First-principles data

monoclinic NbTi2N3 in C2/m, C2/m-type order, 44% pairs of dissimilar atoms by PBE → N(E) within ~0.4 eV of EF 0.444 states/eV per atom, total energy with respect to the C2/m configuration with 50% unlike-atom pairs -5.635 meV/atom
PdAuSn6Bi2 in P2, +1.2% biaxial strain in the (100) plane by LAK (remark: doubtful) → N(E) within ~0.2 eV of EF 0.335 states/eV per atom